Computed values

According to RPBE//r2SCAN+rVV10, the reaction Si2Cl6 → SiCl3* + SiCl3* on clean (100)-oriented TiN surface (A = 1.16 nm² per cell) (remark: r2SCAN+rVV10 missed its lab check on barriers) has a transition-state energy referenced to the reactants at infinite separation of 0.13 eV.
At the optB88-vdW//r2SCAN+rVV10 level, the reaction O-H* + Ru(PhEt)(Et-chd) → O-Ru(PhEt)(Et-chd·H)* (Ru(PhEt)(Et-chd) = (1-ethyl-1,4-cyclohexadiene)(ethylbenzene)ruthenium) at a full inhibitor layer of (dimethylamino)trimethylsilane (bound by SiMe3(NMe2) + H* → SiC3H9* + C2H7N; 0.7 per nm²) on methylated amorphous SiO2 (a model of SiOCH), with 2.8 Si-CH3 and 1.4 OH per nm² (1.45 nm² cell) (remark: not checked against measurements; a spectator ligand has slipped on or left its metal; one patch of a glass that a learned potential made; the slab may have a lower form) shows a transition-state energy referenced to the reactants at infinite separation of 0.89 eV and a ΔE‡ shift of the TS level by the inhibitor (inhibited − uninhibited, best site on each) of 0.72 eV.
According to rev-vdW-DF2//r2SCAN+rVV10, the reaction MoOCl4 → MoOCl3* + Cl* at a full inhibitor layer of acetylacetone (enol) (bound by Hacac → C5H7O2* + ½ H2; 2.7 per nm²), less one molecule per cell, on clean (110) surface of tungsten (A = 1.48 nm² per cell) (remark: not checked against measurements) has a transition-state energy referenced to the reactants at infinite separation of -4.39 eV and an E_TS − E_IS, with the adsorbed state as initial state (IS) of 1.03 eV.
At the rev-vdW-DF2//r2SCAN+rVV10 level, the reaction MoO2Cl2 → MoO2Cl* + Cl* at a full inhibitor layer of ethanol (bound by EtOH → C2H5O* + ½ H2; 5.7 per nm²) on clean (0001) surface of ruthenium (A = 1.57 nm² per cell) (remark: not checked against measurements; the inhibitors move aside, over an unknown barrier; the top may be a constrained point on the way into the layer) shows a transition-state energy referenced to the reactants at infinite separation of 0.16 eV.
According to ωB97M-V//r2SCAN+rVV10, the reaction [C5H7O2]* + HfCl4 → Cl* + [C5H7O2]HfCl3* at a full inhibitor layer of acetylacetone (enol) (bound by Hacac + OH* → C5H7O2* + H2O; 3.6 per nm²) on amorphous Al₂O₃ surface bearing 7.2 OH groups per nm² (A = 1.11 nm² per cell) (remark: not checked against measurements; an unconfirmed saddle; one patch of a glass that a learned potential made; the slab has a lower form) has a transition-state energy referenced to the reactants at infinite separation of -0.46 eV and an E_TS − E_IS, with the adsorbed state as initial state (IS) of 1.28 eV.
At the optB88-vdW//r2SCAN+rVV10 level, the reaction N-H* + RuCp2 → N-Ru(C5H5)* + CpH (RuCp2 = bis(cyclopentadienyl)ruthenium) at a full inhibitor layer of acetic acid (bound by AcOH + NH2* → C2H3O2* + NH3; 4.3 per nm²), less one molecule per cell, on amorphous Si3N4 with 4.3 NH2 and 4.3 NH per nm² (1.16 nm² cell) (remark: not checked against measurements; its edge-sharing tetrahedra may be unusually reactive; one patch of a glass that a learned potential made; the slab has a lower form) shows a transition-state energy referenced to the reactants at infinite separation of 2.30 eV, an E_TS − E_IS, with the adsorbed state as initial state (IS) of 3.26 eV, a ΔE‡ shift of the TS level by the inhibitor (inhibited − uninhibited, best site on each) of 0.82 eV, an energy change of reaction from isolated reactants to adsorbed products of 1.48 eV and a reaction energy from the separated reactants to the separated products of 2.09 eV.
At the rev-vdW-DF2//r2SCAN+rVV10 level, the reaction O-H* + HfCp(NMe2)3 → O-Hf(C5H5)(NMe2)2* + HNMe2 (HfCp(NMe2)3 = (cyclopentadienyl)tris(dimethylamido)hafnium) at a full inhibitor layer of iodoethane (bound by EtI → C2H5* + I*; 1.7 per nm²) on amorphous HfO₂ surface bearing 6.7 OH groups per nm² (A = 1.19 nm² per cell) (remark: not checked against measurements; from a constrained structure, not a true saddle; one patch of a glass that a learned potential made) shows a transition-state energy referenced to the reactants at infinite separation of -0.09 eV, an E_TS − E_IS, with the adsorbed state as initial state (IS) of 0.84 eV and a ΔE‡ shift of the TS level by the inhibitor (inhibited − uninhibited, best site on each) of 1.31 eV.